[r²SCAN ΔSCF on r²SCAN+rVV10 geometries] clean (010) face of orthorhombic NiSi (Pnma, shortest axis b), surface Ni atom (bonded to 4 Si, and to N of the adsorbate; level with the adsorbate-free surface's top heavy atom) beside reacted NF3 (split into N (on Ni and Si) and 3 × F (on Si)), surface coverage 0.89 nm⁻² (remark: its lab check passed, but had no case like this; the thin slab distorts; the surface is metastable, as it has a lower form; other products may be lower): core-level Ni 2p3/2 binding-energy shift (relative to the substrate's own line) = -1.03 eV, initial-state part of the Ni 2p3/2 shift (relative to the substrate's own line) = -0.81 eV, final-state (screening) part of the Ni 2p3/2 shift (relative to the substrate's own line) = -0.22 eV